HgPt3S4 in P2/m, No. 10 was studied in r2SCAN meta-GGA, where its volume equals 21 Å³ per atom.